DFT results

1. TaIr(1 0 0) (space group I41/amd, tetragonal), film 9.7 angstroms in thickness: hybrid DFT (HSE06) (remark: doubtful: it includes the strain energy of another functional's geometry) specific surface energy 3.31 J/m²
2. HfGe(0 0 1) (space group Fm-3m, cubic), film 21.5 angstroms in thickness: WC (remark: doubtful: it includes the strain energy of another functional's geometry) specific surface energy 1.07 J/m²
3. ScO2 (space group C2/m), (010) surface, 8.4 Å film: DFT (PBEsol) specific surface energy 1.47 J/m²
4. Ca6Sn2O(0001) (space group P-3m1, trigonal), film 11.3 angstroms in thickness: r²SCAN+D3(BJ)-ATM specific surface energy 0.94 J/m²
5. TiAg2Al(1 1 0) (space group P4/mmm, tetragonal), film 4.2 angstroms in thickness: MACE-MPA-0 (machine-learned potential) specific surface energy 1.10 J/m²
6. Rh2Ni3(0001) (space group R-3m, rhombohedral), film 10.3 angstroms in thickness: DFT (r2SCAN) specific surface energy 2.24 J/m²
7. ZrPbO4(1 0 0) (space group I41md, tetragonal), film 10.4 angstroms in thickness: DFT (PBEsol) specific surface energy 0.94 J/m²
8. YNbIr2Sb2(0 1 0) (space group Pmn21, orthorhombic), film 9.0 angstroms in thickness: hybrid DFT (HSE06) (remark: doubtful: it includes the strain energy of another functional's geometry) specific surface energy 1.45 J/m²
9. TiV2 (space group I4/mmm), (110) surface, 10.7 Å film: BEEF-vdW (remark: doubtful: it includes the strain energy of another functional's geometry) specific surface energy 2.26 J/m²
10. LiYCu2P2(10-10) (space group P-3m1, trigonal), film 6.8 angstroms in thickness: DFT (PBEsol) specific surface energy 1.71 J/m²
11. ThTlTe2Br(1 0 0) (space group P21/m, monoclinic), film 9.1 angstroms in thickness: DFT (PBEsol) specific surface energy 0.07 J/m²
12. Sr2SnSb2 (space group P4/mbm), (100) surface, 12.3 Å film: hybrid DFT (HSE06) (remark: doubtful: it includes the strain energy of another functional's geometry) specific surface energy 0.32 J/m²